Calculated properties

[MACE-MPA-0 (machine-learned potential)] CuAl4 (space group C2/m, monoclinic): bulk modulus = 85 GPa